Simulation summary

reconstructed, initially unterminated m-HfO2(001) with 2 Cl substituting for each O (2.8 per nm²), recoil ejection of HfCl from the surface, HfCl pushed outward along the surface normal as a whole, 3 Hf-O and 1 Hf-Cl bonds to the substrate, Hf 2.27 Å under the highest atom, 1.06 nm² surface cell, 0 K / RPBE on r2SCAN geometries (remark: not checked against measurements) / energy cost of removing a neutral HfCl group with both fragment and surface held rigid 16.44 eV
H-passivated Ge(110) slab, one H per top Ge atom, with 8.8 H per square nanometre adsorbed on it, reaction 1/2 H2(g) → H(surface), simulation cell with a 1.36 nm² cross-section parallel to the surface / rev-vdW-DF2//r2SCAN+rVV10 (remark: r2SCAN+rVV10 missed its lab check on metals; a rebuilt layer, which a real surface needn't reach) / integral reaction energy at this coverage, averaged from zero coverage 0.22 eV
α-Al2O3 (space group R-3c), Ca on Al's site next to La on Al's site, in its lowest form at each charge / HSE06 (remark: the supercell may bias an open shell's anisotropy; not checked against measurements) / algebraically smallest eigenvalue of Pij, the elastic dipole tensor, in the 0 charge state (positive if the crystal expands) 30.8 eV / middle principal value of the elastic dipole tensor Pij at q = 0 (positive = expands the crystal) 50.2 eV / highest principal component of the elastic dipole tensor, P_max (charge state 0, positive for expansion of the host) 57.7 eV
Mo(110)/m-HfO2(010)/Mo(110) stack with 5.6 extra O atoms per nm², O atom (bonded to 3 Hf at 2.09 to 2.16 Å and 1 Ti at 2.32 Å; bonded to the added Ti; 4.3 Å into the monoclinic HfO2(010) from the electrode's outer plane) at Ti on Hf's site (3.2 Å into the monoclinic HfO2(010) from the electrode's outer plane) in a stack / LAK ΔSCF on r2SCAN geometries (remark: atoms' shifts narrowly missed their lab check; one small model of the interface; the oxide's binding energies are probably too high) / O 1s core-electron binding energy (CEBE) from the Fermi level, with one-line calibration to experiment 530.81 eV
adatom of oxygen on the ScSi(010) surface terminated by scandium atoms, axes c < a < b, the most weakly bound atom of an adsorbed layer of 10.3 O atoms/nm² (6 per cell), with the others left on the surface, most stable site / rev-vdW-DF2 (remark: metastable, as a structure with a displaced host atom lies lower) / height of O relative to the top atomic plane of the clean surface 1.81 Å / shortest O–Sc distance 1.90 Å / distance d_O–O to the nearest neighbouring O of the overlayer 3.26 Å / Bader charge on O -1.17 e
cubic Y2O3 (space group Ia-3), Ge on Y's site next to Ge on Y's site, charge +1, spin 1/2, on the Y site with 6 O at a mean 2.28 Å and the Y site with 6 O at a mean 2.28 Å, about C1 symmetry, nucleus: O with 1 Ge at 1.89 Å and 3 Y at 2.37 to 2.47 Å, 1.89 Å from the atom with the most spin / HSE06 (remark: this charge is never the stable one) / ¹⁷O principal hyperfine coupling constant (smallest in magnitude) -46.9 MHz / principal component of A(¹⁷O) with the second-largest magnitude -46.9 MHz / ¹⁷O HFC principal value Aii (greatest in magnitude) -97.0 MHz / core-polarization contribution to the ¹⁷O isotropic hyperfine coupling constant 13.0 MHz
cluster of 5 W atoms on the bare IrO2(110) surface, energetically preferred 3D or upright adsorption geometry / r2SCAN+rVV10 (remark: the thin slab distorts) / closest W···W contact within the cluster 2.36 Å / shortest distance to a surface O atom 1.92 Å / cluster net charge from Bader analysis 4.01 e / cluster net spin magnetic moment from Hirshfeld analysis 1.1 Bohr magnetons / adhesion energy of the cluster to the support, without cluster relaxation energy (positive = attractive) 19.72 eV
Al(acac)(CH3) adsorbed on Ru(10-11), acac: acetylacetonate / rev-vdW-DF2 / shortest adsorbate-to-substrate Al–Ru bond distance 2.54 Å / shortest adsorbate-to-substrate C–Ru bond distance 2.13 Å / shortest adsorbate-to-substrate O–Ru bond distance 2.16 Å / Al-C bond length of the adsorbed species 1.96 Å / length of the longest C-C bond within the adsorbed species 1.51 Å / Al-O bond length of the adsorbed species 1.84 Å